Computed values

Cu4 cluster adsorbed on the bare theta-TaN(0001) surface with Ta termination, prior to any reaction with the substrate / RPBE (remark: the same calculation in r2SCAN+rVV10 missed its lab check) / energy of the heaped or upright form less the flat-lying form: 1.15 eV
cubic BAs [F-43m, no. 216], W_B, q = -1, off-site relaxation to a geometry resembling W_i + neighboring vacancy / HSE06 hybrid DFT (remark: rough, as its electronic state depends on the k-points; rough, as it relaxed to another structure than r2SCAN's; that move may be an artifact of one k-point) / length of each of the 2 shortest W–B contacts, counting neighbors of W and of its unrelaxed position: 2.15 Å / W–B bond-stretching force constant k (2 closest B among the neighbours of W and of its original site): 10.1 eV/Å² / W–B distance for the 3rd nearest B atom among the neighbors of W and of its initial site: 2.25 Å / W–B stretching force constant for the 3rd nearest B among the neighbors of W and of its initial site: 9.8 eV/Å² / closest W···As contact distance among As atoms adjacent to W or to its site before relaxation: 2.46 Å / W–As bond-stretching force constant (closest As atom among the neighbours of W and of its original site): 9.2 eV/Å²